Computed values

H10B2N2 (Pc), (010) surface; G₀W₀@r2SCAN, with the vacuum from r2SCAN; G0W0 electron affinity: -1.33 eV; E_vac − E_VBM (G0W0, lowest-energy surface): 8.34 eV
ScAlN2 (Pna21), (100) surface; G₀W₀@r2SCAN, with the vacuum from r2SCAN (remark: about 0.4 eV less on a face of like energy); G0W0 electron affinity: 0.85 eV; E_vac − E_VBM (G0W0, lowest-energy surface): 5.67 eV
Bi2TeO6(1 3 1) surface (Cmce, #64); G₀W₀@r2SCAN, with the vacuum from r2SCAN (remark: about 1.8 eV less on a face of like energy; the crystal distorts in a learned potential); G0W0 electron affinity: 4.66 eV; E_vac − E_VBM (G0W0, lowest-energy surface): 7.87 eV
Rb2SiS3(1 1 -1) surface (C2/m, #12); G₀W₀@r2SCAN, with the vacuum from r2SCAN (remark: about 0.8 eV more on a face of like energy); G0W0 electron affinity: 0.81 eV; E_vac − E_VBM (G0W0, lowest-energy surface): 5.96 eV
Sc4O4Se3(1 0 0) surface (Amm2, #38); band alignment in G0W0 (on r2SCAN's bands) (remark: a learned potential puts a cut that couldn't be used 0.12 J/m² lower; the crystal distorts in a learned potential); G0W0 electron affinity: 4.16 eV; VBO relative to Si (G_0W_0, lowest-energy facet, positive for a VBM below that of Si): -0.19 eV; lower of the G0W0 electron and hole injection barriers from silicon: -0.19 eV; CBO vs Si (G0W0, most stable face): 0.46 eV
γ-TaON(1 1 0) surface; G₀W₀@r2SCAN, with the vacuum from r2SCAN; G0W0 electron affinity: 4.01 eV; E_vac − E_VBM (G0W0, lowest-energy surface): 7.51 eV
BaSrTi2O6 (I4mm), (100) surface; G₀W₀@r2SCAN, with the vacuum from r2SCAN; G0W0 electron affinity: 3.44 eV; E_vac − E_VBM (G0W0, lowest-energy surface): 7.00 eV
SrLaH5(1 1 0) surface (I41md, #109); G₀W₀@r2SCAN, with the vacuum from r2SCAN (remark: a learned potential puts a cut that couldn't be used 0.13 J/m² lower); G0W0 electron affinity: 2.33 eV; E_vac − E_VBM (G0W0, lowest-energy surface): 4.89 eV
GaAl2N3(1 0 1) surface (Cm, #8), against: GaN; band alignment in G0W0 (on r2SCAN's bands); G0W0 electron affinity: 2.09 eV; electron injection barrier from GaN (G0W0): 1.38 eV; G0W0 hole injection barrier from GaN: 0.34 eV; G0W0 barrier min(Φ_e, Φ_h) for injection from GaN: 0.34 eV